First-principles data

According to r2SCANh, monoclinic Cs₆RbKAu₄P₄ (Cm) (remark: doubtful: it includes the strain energy of another functional's geometry) has an energy of mixing ΔE_mix (reference states: Cs₃KAu₂P₂ and Cs₃RbAu₂P₂, both in space group Pm) of -0.229 meV per atom.